First-principles data

At the PET-OMat-S (machine-learned potential) level, Mg2PbSn2S5 (I4/mmm) shows a formation energy of -0.78 eV/atom.
According to PET-MAD-S 1.6 (machine-learned potential), rhombohedral yttrium scandium indium nitride (YScIn₂N₄) (R-3m) has a formation energy of -1.01 eV/atom.
At the PBE+U level, monoclinic hafnium titanium vanadium oxide (HfTi₂VO₈) (P2) (+1.6% isotropic strain within the (010) plane) shows a largest spin moment on one atom of 1.005 μB.
At the HSE06 level, monoclinic tantalum chloride (TaCl₅) (P2₁/c) shows a calculated band gap of 3.91 eV.
According to RPBE+SOC, a nanosheet of Ga1 Ge1 Sb1 Te4 (under an in-plane biaxial strain of +3.6%) (remark: doubtful) has an electron affinity of 4.88 eV.
At the PBEsol level, a nanosheet of S1 Te3 Ti2 shows a calculated band gap of 0.00 eV.
According to PET-MAD-S 1.6 (machine-learned potential), Ca3BN2Br3 (R32) has a formation energy of -1.93 eV/atom.
According to PBE, monoclinic strontium lanthanum tantalum arsenide (Sr₂LaTaAs₄) (C2/m) has a formation energy of -0.97 eV/atom.
According to vdW-DF2, W2CrO9 (Cmmm) (on the lattice of W2MoO9) has a magnetic moment of 0.01 μB/atom.
At the r2SCAN level, a nanosheet of indium sulfide (InS) shows a mean distance to the nearest neighbour of 2.529 Å, a height between the outermost atoms of 5.137 Å, a lattice constant a of 3.885 Å and a mean distance from the In site to its 4 nearest neighbours of 2.597 Å.
According to r2SCAN, CoNiGeSi (P21) has a density of states within about 0.2 eV of the Fermi level of 0.442 states/eV per atom.
According to PBE0@PBE, ilmenite CdSnO₃ has a calculated smallest direct gap of 3.606 eV. Experimentally, it has a band gap of 3.07 eV (ilmenite).
According to PBEsol, CuCoS2 (R-3m) has a calculated band gap of 0.16 eV.
At the EAM (force field) level, rhombohedral intermetallic Co₂PdNi (R-3m) shows a volume of 12.2 Å³/atom.
At the PBE+D3(BJ) level, Sn2SSe3 (P-3m1) shows a calculated smallest direct gap of 0.857 eV.
At the LDA level, hexagonal tungsten molybdenum tantalum selenide (WMo₂TaSe₈) (P-6m2) (remark: doubtful: it includes the strain energy of another functional's geometry) shows a formation energy of -0.70 eV/atom.